DFT results

We ran r2SCAN+rVV10 on a 5-layer stack of BN in Ab Bc Cb Ac Ca stacking (sites lettered from the bottom, anions in capitals) (remark: not checked against measurements) and found that its mean on-site electrostatic potential of layer 5 with respect to that of layer 4 (layers labeled from the bottom) is -27.0 mV and its interlayer charge transfer (electrons moving from layer 4 up to layer 5) is 0.15 ×10¹² cm⁻². We ran RPBE on Ga<sub>2</sub>O<sub>3</sub> (C2/m) (β-gallia-type structure, axes b < c < a, β = 104°, in shear on (100) along [010], other stresses relaxed) (remark: not checked against measurements; the functionals may not fail in the same way; in r2SCAN an instability sets in before the peak; the crystal gives way abruptly) and found that its shear strain (engineering) at peak stress is 9.2 %.